First-principles data

ωB97M-V//r²SCAN+rVV10 with a CCSD(T) cluster correction run on β-Si3N4(0001) with 6.0 NH2 and 6.0 NH per nm², etch step (*N)SiF3 + HCOOH(g) → *NH + SiF3(OCHO)(g) (HCOOH breaking the last Si-N back bond; once the site has reacted with 2 HF), 1.50 nm² cell (remark: r2SCAN+rVV10 missed its lab check on barriers) finished: intrinsic activation energy (relative to the adsorbed reactant) = 0.95 eV, TS energy relative to separated reactants = 0.28 eV, reverse activation energy from an intermediate = 1.22 eV, overall barrier including desorption (largest rise from any state to a later one) = 0.95 eV
ωB97M-V//r²SCAN+rVV10 run on mono-H-terminated Si(111), one H per top-layer Si, etch step (*Si)GeH2(OH) + HF(g) → *SiH + GeH2F(OH)(g) (HF breaking the last Ge-Si back bond), periodic surface cell, 1.15 nm² in area (remark: r2SCAN+rVV10 missed its lab check on barriers) finished: intrinsic activation energy (relative to the adsorbed reactant) = 2.16 eV, TS energy relative to separated reactants = 1.64 eV, backward barrier from the adsorbed product state = 2.14 eV
RPBE//r²SCAN+rVV10 run on bare W(110), reaction SiMe3(NEt2) → SiMe3* + NEt2* (SiMe3(NEt2) = (diethylamino)trimethylsilane), 1.13 nm² cell (remark: r2SCAN+rVV10 missed its lab check on barriers) finished: Ea from the adsorbed state = 1.17 eV, TS energy relative to separated reactants = 2.19 eV
rev-vdW-DF2//r²SCAN+rVV10 run on SiOCH, modeled as methylated amorphous SiO2 with 2.8 Si-CH3 and 1.4 OH per nm², reaction O-H* + Ru(C6H6)(chd) → O-Ru(chd)(C6H6·H)* (Ru(C6H6)(chd) = (benzene)(1,3-cyclohexadiene)ruthenium), 1.45 nm² of surface per supercell (remark: r2SCAN+rVV10 missed its lab check on barriers; a higher saddle may lie on the way; a lower path may exist; one patch of a glass that a learned potential made; the slab may have a lower form) finished: Ea from the adsorbed state = 1.47 eV, TS energy relative to separated reactants = 0.78 eV
RPBE//r²SCAN+rVV10 run on otherwise clean Si0.5Ge0.5(001)-2×1, strained to the lattice of Si (−2.0%), reaction Cl* + H* → HCl(g) (recombinative desorption) at neighbouring atoms of two dimers in one row (Si-Cl and Si-H), 2.36 nm² cell (remark: r2SCAN+rVV10 missed its lab check on barriers; one random arrangement of the alloy; the saddle may be that of another motion) finished: forward reaction barrier, Ea,fwd = 2.07 eV, backward barrier from the adsorbed products = 0.05 eV, overall energy barrier including desorption (largest rise from any state to a later one) = 2.07 eV
ωB97M-V//r²SCAN+rVV10 run on fluorinated (-111) surface of monoclinic HfO2 with 18.3 F atoms per nm², etch step *HfF5 + *O + HF(g) + H2O(g) → *HfF5-F + *O-H + H2O(g) (HF splitting its H-F bond over HfF5 and O, with H2O as the proton's relay), periodic surface cell, 1.31 nm² in area (remark: not checked against measurements; a barrierless path may exist; a higher saddle may lie on the way; other bonds change too; the saddle covers only a later part of the step; the saddle may be that of another motion; the surface is metastable, as it has a lower form) finished: energy barrier from the start of the reaction path = 1.22 eV, TS energy relative to separated reactants = -0.71 eV, overall barrier including desorption (largest rise from any state to a later one) = 2.05 eV
RPBE//r²SCAN+rVV10 run on bare (100) face of TiN, reaction ethanedithiol → C2H5S2* + H* (by S-H scission, on the surface's metal atoms; ethanedithiol = 1,2-ethanedithiol), 1.16 nm² of surface per supercell (remark: r2SCAN+rVV10 missed its lab check on barriers; a structure isn't fully relaxed; its electronic state is in doubt) finished: Ea from the adsorbed state = 0.71 eV
ωB97M-V//r²SCAN+rVV10 run on a-Al2O3 (7.2 OH/nm²), reaction HfCpCl3 → Hf(C5H5)Cl2* + Cl* (with one of the surface's OH pulled off it and onto the Hf in the product's settled form; HfCpCl3 = trichloro(cyclopentadienyl)hafnium), 1.11 nm² of surface per supercell (remark: r2SCAN+rVV10 missed its lab check on barriers; includes a surface proton's move; one patch of a glass that a learned potential made; other bonds change too; the saddle may be that of another motion; the slab has a lower form) finished: Ea from the adsorbed state = 0.92 eV
r²SCAN+rVV10 run on AlN(0001) surface terminated by NH2 on three quarters of the top Al and by NH3 on the remaining quarter, reaction N-H* + Ru(cymene)(chd) → N-Ru(chd)(cymene·H)* (Ru(cymene)(chd) = (1,3-cyclohexadiene)(p-cymene)ruthenium), 1.00 nm² of surface per supercell (remark: this method missed its lab check on barriers; a lower path may exist; crowded by its periodic images; the polar slab has an unscreened field) finished: Ea from the adsorbed state = 2.66 eV, TS energy relative to separated reactants = 1.78 eV
rev-vdW-DF2//r²SCAN+rVV10 run on (110)-oriented CuCl surface, ligand transfer Cl* + CF3COOH → CF3COO* + HCl, which hands CF3COO to a top Cu atom (originally bonded to 3 Cl), periodic surface cell, 1.60 nm² in area (remark: r2SCAN+rVV10 missed its lab check on barriers; no saddle was found; the ligand ends on another atom; the whole slab distorted, so it may not be the real surface) finished: intrinsic activation energy (relative to the adsorbed reactant) = 1.13 eV
rev-vdW-DF2//r²SCAN+rVV10 run on clean (110) facet of Mo, reaction CF3C2H4SH → C3H4F3S* + H* (by S-H scission), 1.12 nm² of surface per supercell (remark: r2SCAN+rVV10 missed its lab check on barriers) finished: Ea from the adsorbed state = 0.18 eV, TS energy relative to separated reactants = -1.53 eV
r²SCAN+rVV10 run on m-ZrO2(001) surface hydroxylated with 7.5 bridge-bonded OH per nm², reaction O-HfCl3* + H2O → O-HfCl2(OH)* + HCl (co-reactant's ligand exchange; following O-H* + HfCl4 → O-HfCl3* + HCl; the grafted Hf is bonded to two O and one OH of the surface), slab model with a 1.07 nm² lateral cell (remark: this method missed its lab check on barriers; a higher saddle may lie on the way; a lower path may exist; other bonds change too; the barrier may be largely the molecule's release from another site) finished: activation barrier from the adsorbed state = 0.97 eV, transition state energy with respect to the isolated reactants = -0.30 eV, reverse activation energy from an intermediate = 0.81 eV, overall energy barrier including desorption (largest rise from any state to a later one) = 1.24 eV